Computed values

At the optB86b-vdW level, AuBa2Pd4Sn3 in P-4m2, tetragonal shows an average DOS within approximately ±0.4 eV of the Fermi level of 0.542 states/eV per atom.

According to r2SCAN+D3(BJ), substitutional Ag on the Ge site in thortveitite-type Ge2O7Sc2 (substitution level 1/6) has a substitution energy E_sub of 7.7 eV.

At the PBEsol level, Ga11Ti5 in P4mm, tetragonal shows an average DOS within approximately ±0.4 eV of the Fermi level of 0.407 states/eV per atom, a shear modulus (VRH average) of 73.89 GPa, an E_Hill of 182.4 GPa, a C11 of 206.3 GPa, a C12 of 73.05 GPa and a C13 of 65.57 GPa.

According to r2SCAN+rVV10, Ca2CrNbO6 in P21/c, monoclinic (remark: not the ground state) has an electron effective mass m* of 0.75 m_0.

According to HISS, Sc6ReO12 in R-3 has a max. atomic spin moment ms of 0.570 μ_B.

According to PBEsol, substitutional P on the S site (4-fold site) in S4Sc3 in P-1, triclinic (substitution level 1/16) has a substitution energy E_sub of 1.8 eV.

According to rVV10, a 2D form of BiInSb2Se6 in Cm, monoclinic (1-layer) has an orientationally averaged effective hole mass (harmonic average) of 0.832 m_0.

According to HSE06, substitutional Na on the Zr site in YZn9Zr2 in C2/m, monoclinic (substitution level 1/6) has a substitution energy E_sub of 1.3 eV.

At the HSE06 level, Mo5Ta4W in P4/mmm, tetragonal shows an average DOS within approximately ±0.2 eV of the Fermi level of 0.466 states/eV per atom.

According to optPBE-vdW, neutral Pd on the P site in MgPPd3 in P-1, triclinic (relative to the pure elements, supercell of 30 atoms) (remark: doubtful: it includes the strain energy of another functional's geometry) has an E_f of 1.5 eV.

According to HSE06, a (100) surface slab of GaNi4Pt4 (roughly 8 angstroms thick, using the ordered phase's crystallographic axes, outermost nickel atoms replaced by gold) has a calculated Eg of 0.0 eV.

At the r²SCAN level, a neutral Zn vacancy in TiNbZn2 in P4/mmm (32-atom cell, from the pure elements) shows an E_f of 2.6 eV.

At the LDA level, the (110) surface of BeCdO2 in I-42d, tetragonal (film 9.8 angstroms in thickness) shows a calculated smallest direct gap of 1.780 eV.

At the MS-B86bl level, the (100) surface of CuP2Zr in P4/nmm, tetragonal (film 3.6 angstroms in thickness) shows a WF of 4.3 eV.

According to r²SCAN, a neutral As vacancy (site 2 of 2) in As4La8PSe3 in R-3m, rhombohedral (supercell size: 32 atoms) has an average outward relaxation of the first-neighbor shell around the defect of 0.028 Å and a maximum host-atom displacement of 0.051 Å.

According to TASK, the (11-20) surface of AlGa2Ni2 in P-3m1, trigonal (film 6.0 angstroms in thickness) has a WF of 4.6 eV.